Computed values

## wurtzite Si0.5Ge0.5
PBEsol results
theoretical lowest direct bandgap: 0.386 eV

## AlVO4 [P-421m]
HSE06 results
theoretical lowest direct bandgap: 2.178 eV

## GeSi2O6 [C222]
HSE06@PBE results
theoretical lowest direct bandgap: 6.712 eV

## Al2GeSiO7 [Cm], (001)-plane biaxial strain: +0.5%
HSE06@PBE results
theoretical lowest direct bandgap: 5.310 eV

## ordered CdSe0.25Te0.75 [Pm]
HSE06@PBE results
theoretical lowest direct bandgap: 1.216 eV

## PbGeS2 [Pmc21], -1.5% axial strain along [100] at fixed cross-section
rev-vdW-DF2 results
theoretical lowest direct bandgap: 1.234 eV

## Cd3HgSeTe3 [R3m]
PBE results
remark: doubtful: the gap is so narrow that the bands may be crossed or inverted
theoretical lowest direct bandgap: 0.078 eV

## La2ScAlO6 [C2/m]
PBEsol0 results
theoretical lowest direct bandgap: 6.212 eV

## ordered GaP0.5As0.5 [P-4m2], (100)-plane biaxial strain: +0.5%
GW (G0W0 from PBE) results
theoretical lowest direct bandgap: 1.814 eV
lab value: GaP0.5As0.5 (alloy, F-43m): smallest direct gap = 2.04 eV (polycrystal, 1e+17 carriers per cm³, 300 K, electroreflectance)

## GaBP2 [P3m1], (0001)-plane biaxial strain: -1%
GW (G0W0 from PBEsol) results
theoretical lowest direct bandgap: 1.848 eV

## Bi2O2Se [I4/mmm], -0.8% uniaxial strain along [001]
PBE+D3(BJ) results
theoretical lowest direct bandgap: 1.455 eV

## HfSnS2Se2 [P3m1], (0001)-plane biaxial strain: +1.5%
HSE06@PBE results
theoretical lowest direct bandgap: 2.107 eV

## ordered CdS0.5Se0.5 [Amm2]
r2SCAN results
theoretical lowest direct bandgap: 1.192 eV

## Si3C5 [P-43m]
PBE0 results
theoretical lowest direct bandgap: 3.014 eV

## ordered Sc0.8Ga0.2N [C2/m]
HSE03 results
theoretical lowest direct bandgap: 2.160 eV

## ordered Mg0.75Zn0.25S [Pm-3m]
HSE06@PBE results
theoretical lowest direct bandgap: 1.271 eV